Computed values

TaNb2 in Cmmm; r²SCAN; formation enthalpy 0.00 eV/atom